First-principles data

At the PET-OMAD-S (machine-learned potential) level, CsLuTe2 [No. 166] shows a compression modulus of 28 GPa.